formula & symmetry & system & method & remark & result & lab value \\
\hline
Mg$_{2}$MnO$_{3}$ & #71 & Mn-site Au, substituted fraction x = 1/6 & DD-r²SCANH & - & calculated largest gap near E$_{F}$ 2.319 eV; calculated energy gap between occupied and unoccupied states 2.319 eV; total spin moment per cell 4 μB; largest local spin magnetic moment μ$_{spin}$ 4.419 μB & - \\
ordered Ge$_{0.2}$Si$_{0.8}$C & #5 & Ge-site Sn, substituted fraction x = 1/4 & PBEsol & - & calculated largest gap near E$_{F}$ 0.608 eV; calculated energy gap between occupied and unoccupied states 0.608 eV & - \\
TiS2 & I41/amd & Al substituting for Ti, 1 in 8 & HSE06 & - & calculated largest gap near E$_{F}$ 0.385 eV; calculated energy gap between occupied and unoccupied states 0.000 eV & undoped TiS2 (CdI2 type, P-3m1): band gap = 0.3 eV (single crystal) \\
Al$_{7}$P$_{2}$As$_{3}$Sb$_{2}$ & #160 & neutral Al vacancy defect (site 4 of 7), 56-atom supercell & rMS-RPBEl & doubtful: the moment doesn't fit the electron count, so bands are partly filled on this k-mesh & calculated largest gap near E$_{F}$ 0.493 eV; calculated energy gap between occupied and unoccupied states 0.000 eV & - \\